DFT results

NiAl(110) surface carrying 4.3 adsorbed nitrogen atoms per nm², with no adsorbates beforehand, 0.92 nm² surface cell by rev-vdW-DF2//r2SCAN+rVV10 (remark: a rebuilt layer, which a real surface needn't reach; r2SCAN+rVV10 missed its lab check on level shifts) -> Φ(modified) − Φ(unmodified) -0.33 eV
bare Al(110) following iodine adsorption, 6.7 × 10¹⁴ cm⁻² I added, 0.90 nm² surface cell by RPBE//r2SCAN+rVV10 (remark: r2SCAN+rVV10 missed its lab check on level shifts) -> Φ(modified) − Φ(unmodified) 0.49 eV